When a neutral N-site vacancy (V_N) (site 2 of 4) in InSc6N7 (#12) (supercell of 28 atoms) is calculated with DFT (PBEsol), the mean outward NN displacement Δr around the defect is 0.044 Å and the greatest distance moved by any host atom is 0.108 Å.
When a (11-20) slab of Al2GaAsSb2 (#156) (8.6 Å thick) is calculated with HSE06@PBE, the ionisation energy is 5.2 eV.
When a neutral Sb-site vacancy (V_Sb) (next to 4 In) in Al2In4As3Sb3 (#1) (24-atom supercell, referenced to the pure elements) is calculated with DFT (PBE), the formation energy E_f is 1.6 eV.
When a (010) slab of NiPdGe2 (#11) (5.3 Å thick) is calculated with DFT (PBE), the calculated energy band gap is 0.0 eV.
We ran DFT (LDA) on a neutral Si-site vacancy (V_Si) (site 6 of 7) in SnSi11 (#146) (supercell of 48 atoms) and found that its mean outward NN displacement Δr around the defect is -0.429 Å and its greatest distance moved by any host atom is 0.537 Å.
We ran DFT (PBE) on the (100) surface of NbReSi4 (C2/m) (11.9 Å film) and found that its average nearest-neighbor distance is 2.529 Å, its vertical distance between the film's topmost and bottommost nuclei is 10.83 Å and its shortest interatomic distance is 2.417 Å.
We ran DFT (PBEsol) on a neutral Ru-on-W antisite (Ru_W) in RuW (#187) (supercell of 36 atoms) and found that its density of electronic states g(E) within roughly 0.4 eV on either side of the Fermi level is 0.839 states/eV per atom.
We ran DFT (PBE) on the (001) surface of MnFe2CoNi2 (P2/m) (18.3 Å film) and found that its density of electronic states g(E) within roughly 0.2 eV on either side of the Fermi level is 0.679 states/eV per atom, its spin polarisation in the vicinity of the Fermi level is -39.22 % and its largest atomic spin magnetic moment is 3.219 Bohr magnetons.
We ran DFT (PBEsol) on Ge substituting for Sb in Na9Sb2P (C2/m) (1 in 4) and found that its lattice parameter a is 8.944 Å, its lattice parameter b is 15.49 Å, its lattice constant c is 5.105 Å, its average of the 14 shortest interatomic distances from the doping site is 3.367 Å and its ΔV_atom/V_atom is -0.986 %.
We ran r2SCAN+rVV10 on a (11-20) slab of In2SiS (#160) (8.5 Å thick) and found that its electron affinity is 4.4 eV.
When neutral Li in an interstitial position (Li_i) in galena (lead sulfide) (#225) (supercell of 32 atoms) is calculated with rSCAN, the calculated maximum bandgap in the neighbourhood of the Fermi energy is 0.528 eV and the calculated energy gap between occupied and unoccupied states is 0.000 eV. Experiment gives undoped PbS (Fm-3m) a band gap of 0.41 eV (bulk).
When a neutral Si vacancy (site 3 of 4) in GeSi4C4Sn (Cm) (30-atom cell) is calculated with DFT (PBEsol), the mean outward NN displacement Δr around the defect is -0.004 Å and the greatest distance moved by any host atom is 2.926 Å.
When a neutral W-on-Se antisite (W_Se) (next to 3 W) in WTaS2Se2 (#156) (supercell of 24 atoms) is calculated with rVV10, the density of electronic states g(E) within roughly 0.4 eV on either side of the Fermi level is 0.513 states/eV per atom.
We ran revPBE+D3(BJ) on a 2D form of Sb2Se2Te (#166) (number of layers: 1) and found that its cleavage energy is 0.6 J/m^2.
When ordered In0.5Ga0.5Se (#164) is calculated with PBE+D3(BJ), the stiffness matrix element C13 is 10.95 GPa, the stiffness matrix element C33 is 36.15 GPa and the stiffness matrix element C44 is 8.95 GPa.
When rock-salt LiCl (Fm-3m) is calculated with DFT (LDA), the VRH shear modulus G is 29.93 GPa, the E_VRH is 72.76 GPa, the stiffness matrix element C11 is 85.16 GPa, the stiffness matrix element C12 is 21.37 GPa, the stiffness matrix element C44 is 28.69 GPa and the VRH Poisson's ratio is 0.216. When it is measured, the shear modulus is 20.04 GPa (rock salt, 300 K, Hill average of measured single-crystal constants, ultrasonic pulse), the Young's modulus is 47.97 GPa (NaCl structure, polycrystal, 298 K, Voigt-Reuss-Hill average of single-crystal constants, from single-crystal elastic constants), the C11 is 49.4 GPa (single crystal, 300 K), the C12 is 23.1 GPa (single crystal, 295 K), the C44 is 24.95 GPa (B1, single crystal, 298 K, adiabatic) and the Poisson's ratio is 0.217 (rock salt, 300 K, Hill average of single-crystal constants, ultrasonic pulse).
We ran HSE03 on the (100) surface of In2GaAs2Sb (Imm2) (8.6 Å film) and found that its electron affinity is 3.7 eV.
We ran DFT (PBE) on pyrite palladium diselenide and found that its density of electronic states g(E) within roughly 0.4 eV on either side of the Fermi level is 0.567 states/eV per atom.
When a 2D form of ordered SnS0.5Se0.5 is calculated with hybrid DFT (HSE06), the calculated energy band gap is 1.5 eV.
When a slab cut parallel to the (0001) plane of Co2Fe3 (≈8-Å-thick layer, film plane {111} in the underlying cubic frame, outermost Co exchanged for Mn) is calculated with DFT (LDA), the calculated energy band gap is 0.0 eV.
We ran MS2 on a slab cut parallel to the (001) plane of titanium disilicide (thickness ≈ 9 Å, Ta substituted for the outermost Ti) and found that its calculated energy band gap is 0.0 eV.
When a sheet of rhombohedral SbI3 (R-3) (1 layer) is calculated with DFT (LDA), the effective mass of electrons is 0.41 m0.
We ran MACE-MPA-0+D3(BJ) (machine-learned potential) on a (11-20) slab of 2H-copper indium oxide (#194) (6.6 Å thick) and found that its specific surface energy is 1.1 J/m^2.
When a (110) slab of TlAs (#216) (13.5 Å thick) is calculated with DFT (r2SCAN), the electron affinity is 4.7 eV.